First-principles data

formula & system & theory & remark & result \\
\hline
bilayer of GaSe-type Ga2SSe (S-Ga-Ga-Se from the bottom) on HfS2 with its upper layer shifted 7/12 of the cell's long diagonal from AbC CaaC stacking & labels start at the bottom plane, anions in upper case, common lattice imposed by strain, AbC AbbA falls at 1/3 & r2SCAN+rVV10 & not checked against measurements & energy relative to AbC AbbA stacking 15.80 meV per unit cell; distance from the top atomic plane of the lower layer to the bottom atomic plane of the upper layer 3.209 Å; electrostatic potential offset between vacuum plateaus (top minus bottom) 228.8 mV \\
bilayer of GaSe-type GaInS2 (S-In-Ga-S from the bottom) on SnSe2 in AbC CaaC stacking & site order bottom to top, uppercase = anion, coherently strained layers & rev-vdW-DF2 & not checked against measurements; sensitive to the choice of valence shells & energy relative to AbC AbbA stacking 78.64 meV per unit cell; distance from the top atomic plane of the lower layer to the bottom atomic plane of the upper layer 3.703 Å \\
bilayer of GaSe-type Ga2SeTe (Se-Ga-Ga-Te from the bottom) on ZrSe2 in AbC BccB stacking & site order bottom to top, uppercase = anion, coherently strained layers & r2SCAN+rVV10 & not checked against measurements & energy relative to AbC AbbA stacking 16.70 meV per unit cell; distance from the top atomic plane of the lower layer to the bottom atomic plane of the upper layer 3.265 Å; electrostatic potential offset between vacuum plateaus (top minus bottom) 354.6 mV; interlayer shear mode frequency in the rigid-layer approximation 11.2 cm⁻¹; interlayer breathing mode of rigid layers 26.6 cm⁻¹; interlayer charge transfer (electrons moved from the lower to the upper layer) -0.62 ×10¹² cm⁻² \\